First-principles data

With r2SCAN+rVV10, we obtain for trisilylamine adsorbed on fluorinated rutile SnO2(110), with 4.7 terminal F and 4.7 bridging F per nm² (coverage 0.78 per nm², intact) (remark: the gap nearly closes, so it's sensitive to the cell and method; at best metastable, as a reacted form is lower in r2SCAN+rVV10) a nonlocal dispersion term of the adsorption energy of -0.39 eV.
Calculations on CF adsorbed at the bare (101) facet of anatase-phase TiO₂ (coverage 0.86 per nm², intact) with r2SCAN+rVV10 (remark: a self-trapped state could be lower; the gap nearly closes, so it's sensitive to the cell and method; at best metastable, as a reacted form is lower in r2SCAN+rVV10; a bond of the surface opens) yield a nonlocal dispersion term of the adsorption energy of -0.13 eV, a zero-point energy change on adsorption of 0.14 eV and a highest harmonic wavenumber of the adsorbate of 1569 cm-1.